First-principles data

crystal	space group	case	theory	remark	result
ferroelectric orthorhombic HfO2	-	O-site C next to Hf-site Zr (CO–ZrHf), charge +1, spin 1/2, on the O site with 4 Hf at a mean 2.18 Å, about C1 symmetry, nucleus: O with 3 Hf at 2.04 to 2.15 Å, 2.72 Å from the atom with the most spin	DD-PBE0 on HSE06 geometries	the electron may be partly the host's own	¹⁷O hyperfine coupling (A_xx + A_yy + A_zz)/3 -9.98 MHz; anisotropic ¹⁷O hyperfine coupling constant b (A∥ = a + 2b) -5.50 MHz; ¹⁷O quadrupole coupling constant 1.62 MHz; Voronoi atomic spin population ρ 0.036 electrons
rutile GeO2	P42/mnm	Ru on Ge's site, charge 0, spin 1, about D2h symmetry, nucleus: O with 2 Ge at 1.88 Å and 1 Ru at 1.95 Å, 1.95 Å from the atom with the most spin, mean of 2 alike	PBEsol on HSE06 geometries	-	¹⁷O hyperfine coupling (A_xx + A_yy + A_zz)/3 1.16 MHz; anisotropic ¹⁷O hyperfine coupling constant b (A∥ = a + 2b) -5.52 MHz; ¹⁷O quadrupole coupling constant 6.84 MHz; Voronoi atomic spin population ρ 0.097 electrons
alpha-Al2O3	R-3c	Al-site Au (AuAl), charge +1, spin 1/2, about C1 symmetry, nucleus: O with 3 Al at 1.82 to 1.95 Å and 1 Au at 2.10 Å, 2.1 Å from the atom with the most spin	HSE06	-	¹⁷O hyperfine coupling (A_xx + A_yy + A_zz)/3 -82.4 MHz; anisotropic ¹⁷O hyperfine coupling constant b (A∥ = a + 2b) -37.4 MHz; ¹⁷O quadrupole coupling constant -4.12 MHz; electric field gradient asymmetry parameter 0.74; Voronoi atomic spin population ρ 0.210 electrons; PAW-sphere s spin population of the atom 0.011 electrons
hexagonal La2O3	P-3m1	La-site Fe (FeLa), charge +3, spin 2, about C1 symmetry, nucleus: O with 1 Fe at 1.71 Å and 3 La at 2.47 to 2.50 Å, 1.71 Å from the atom with the most spin	r2SCAN on HSE06 geometries	this charge is never the stable one; a lower, rearranged state exists; in a test radical the isotropic part was over 25% off the all-electron value	¹⁷O hyperfine coupling (A_xx + A_yy + A_zz)/3 -5.56 MHz; anisotropic ¹⁷O hyperfine coupling constant b (A∥ = a + 2b) 5.47 MHz
HfZrO4	Pc	Hf-site Al next to Hf-site W (AlHf–WHf), polar orthorhombic phase, Hf and Zr in alternate (001) planes, charge -2, spin 3/2, about C1 symmetry, nucleus: O with 1 Zr at 2.11 Å, 1 W at 2.13 Å and 1 Hf at 2.14 Å, 2.13 Å from the atom with the most spin	PBEsol on HSE06 geometries	-	¹⁷O hyperfine coupling (A_xx + A_yy + A_zz)/3 1.90 MHz; anisotropic ¹⁷O hyperfine coupling constant b (A∥ = a + 2b) 1.57 MHz; Voronoi atomic spin population ρ 0.100 electrons
m-ZrO2	-	O-site Cl next to Zr-site Nb (ClO–NbZr), charge 0, spin 1, on the O site with 3 Zr at a mean 2.09 Å, about C1 symmetry, nucleus: O with 3 Zr at 2.15 to 2.24 Å and 1 Nb at 2.24 Å, 2.24 Å from the atom with the most spin	r2SCAN on HSE06 geometries	in a test radical the isotropic part was over 25% off the all-electron value	¹⁷O hyperfine coupling (A_xx + A_yy + A_zz)/3 -1.28 MHz; anisotropic ¹⁷O hyperfine coupling constant b (A∥ = a + 2b) 0.99 MHz
rutile (TiO2)	-	Ti-site Ru (RuTi), charge +2, spin 1, about C2 symmetry, nucleus: O with 1 Ru at 1.93 Å and 2 Ti at 1.98 to 2.03 Å, 1.93 Å from the atom with the most spin, mean of 2 alike	r2SCAN on HSE06 geometries	in a test radical the isotropic part was over 25% off the all-electron value	¹⁷O hyperfine coupling (A_xx + A_yy + A_zz)/3 -9.40 MHz; anisotropic ¹⁷O hyperfine coupling constant b (A∥ = a + 2b) -6.68 MHz
beta-Ga2O3	C2/m	O-site Cl next to Ga-site Mg (ClO–MgGa), charge +1, spin 1/2, on the O site with 3 Ga at a mean 1.91 Å and the Ga site with 6 O at a mean 2.00 Å, about C1 symmetry, nucleus: O with 2 Ga at 1.82 Å and 1 Mg at 1.95 Å, 2.82 Å from the atom with the most spin	r2SCAN on HSE06 geometries	in a test radical the isotropic part was over 25% off the all-electron value	¹⁷O hyperfine coupling (A_xx + A_yy + A_zz)/3 -10.5 MHz; anisotropic ¹⁷O hyperfine coupling constant b (A∥ = a + 2b) -10.7 MHz
rocksalt MgO	-	Mg-site Zr (ZrMg), charge +1, spin 1/2, about D4h symmetry, nucleus: O with 1 Zr at 2.10 Å and 5 Mg at 2.13 to 2.17 Å, 2.1 Å from the atom with the most spin, mean of 2 alike	HSE06	-	¹⁷O hyperfine coupling (A_xx + A_yy + A_zz)/3 1.85 MHz; anisotropic ¹⁷O hyperfine coupling constant b (A∥ = a + 2b) -0.66 MHz; ¹⁷O quadrupole coupling constant 1.03 MHz; electric field gradient asymmetry parameter 0.00; Voronoi atomic spin population ρ 0.003 electrons; p-projected spin magnetization within the atom's PAW sphere -0.008 electrons
wurtzite ZnO	-	Zn-site Rh (RhZn), charge +1, spin 1, about C3v symmetry, nucleus: O with 3 Zn at 1.98 Å and 1 Rh at 2.08 Å, 2.08 Å from the atom with the most spin	PBEsol on HSE06 geometries	-	¹⁷O hyperfine coupling (A_xx + A_yy + A_zz)/3 -0.15 MHz; anisotropic ¹⁷O hyperfine coupling constant b (A∥ = a + 2b) 0.61 MHz; ¹⁷O quadrupole coupling constant -2.31 MHz; Voronoi atomic spin population ρ -0.015 electrons
zircon-type HfSiO4	-	Hf-site vanadium, charge 0, spin 1/2, about D2d symmetry, nucleus: O with 1 Si at 1.63 Å, 1 V at 2.05 Å and 1 Hf at 2.27 Å, 2.05 Å from the atom with the most spin, mean of 4 alike	DD-PBE0 on HSE06 geometries	-	¹⁷O hyperfine coupling (A_xx + A_yy + A_zz)/3 8.35 MHz; anisotropic ¹⁷O hyperfine coupling constant b (A∥ = a + 2b) -3.47 MHz; Voronoi atomic spin population ρ 0.010 electrons